Calculated properties

Compound & Symmetry & Case & Theory & Remark & Result \\
\hline
rhombohedral HfSiC2 & No. 160 & - & GGA-PBE & doubtful & harmonic average of the effective mass of holes over crystal directions 1.296 m₀ \\
CaCd2AsBi & P3m1 & - & GGA-PBEsol & - & atomic volume 26.5 A^3/atom \\
Zr3TiO8 & Pmm2 & - & LDA & doubtful & conduction-band effective mass 2.58 m₀ \\
monoclinic ordered Ge0.5Si2.5N4 & No. 6 & ε_biax = +1.5% in the (001) plane & HSE06@PBE & - & calculated min. direct gap 5.456 eV \\